Simulation summary

## rock-salt zirconium monoboride (space group Fm$\bar{3}$m)
GGA-PBEsol results
rise of pressure for each kelvin at fixed volume and 300 K by PBEsol: 2.88 MPa/K

## Ti$_{3}$B$_{4}$ (space group Immm)
GGA-PBEsol results
rise of pressure for each kelvin at fixed volume and 300 K by PBEsol: 3.74 MPa/K

## CsCl-type ZnSm
GGA-PBEsol results
rise of pressure for each kelvin at fixed volume and 300 K by PBEsol: 2.38 MPa/K
absolute value of the change of pressure for each kelvin at fixed volume and 300 K by PBEsol: 2.38 MPa/K

## MgCa$_{3}$ (space group Pm$\bar{3}$m)
GGA-PBEsol results
rise of pressure for each kelvin at fixed volume and 300 K by PBEsol: 1.45 MPa/K
absolute value of the change of pressure for each kelvin at fixed volume and 300 K by PBEsol: 1.45 MPa/K

## rock-salt PaAs
GGA-PBEsol results
rise of pressure for each kelvin at fixed volume and 300 K by PBEsol: 2.31 MPa/K
absolute value of the mean linear thermal expansion at 300 K by PBEsol: 6.2 10⁻⁶/K

## bromellite (beryllia)
GGA-PBEsol results
rise of pressure for each kelvin at fixed volume and 300 K by PBEsol: 3.04 MPa/K
absolute value of the mean linear thermal expansion at 300 K by PBEsol: 4.9 10⁻⁶/K

## ThYSbP (space group R3m)
GGA-PBEsol results
rise of pressure for each kelvin at fixed volume and 300 K by PBEsol: 2.16 MPa/K
absolute value of the change of pressure for each kelvin at fixed volume and 300 K by PBEsol: 2.16 MPa/K

## AlB2-type niobium diboride
GGA-PBEsol results
rise of pressure for each kelvin at fixed volume and 300 K by PBEsol: 5.03 MPa/K

## ZrSc (space group Fd$\bar{3}$m)
GGA-PBEsol results
rise of pressure for each kelvin at fixed volume and 300 K by PBEsol: 2.08 MPa/K
absolute value of the change of pressure for each kelvin at fixed volume and 300 K by PBEsol: 2.08 MPa/K

## AlZn$_{2}$ (space group Cmmm)
GGA-PBEsol results
rise of pressure for each kelvin at fixed volume and 300 K by PBEsol: 6.01 MPa/K
product of the bulk modulus and the squared mean linear expansion at 300 K by PBEsol: 44.9 J/(m³ K²)

## Os$_{2}$TaDy (space group Fm$\bar{3}$m)
GGA-PBEsol results
rise of pressure for each kelvin at fixed volume and 300 K by PBEsol: 4.32 MPa/K
absolute value of the mean linear thermal expansion at 300 K by PBEsol: 6.4 10⁻⁶/K

## Tc$_{3}$Zr$_{3}$Si$_{2}$B (space group P$\bar{6}$2m)
GGA-PBEsol results
rise of pressure for each kelvin at fixed volume and 300 K by PBEsol: 3.87 MPa/K

## ZrHf (space group P$\bar{6}$m2)
GGA-PBEsol results
rise of pressure for each kelvin at fixed volume and 300 K by PBEsol: 2.03 MPa/K
absolute value of the mean linear thermal expansion at 300 K by PBEsol: 6.4 10⁻⁶/K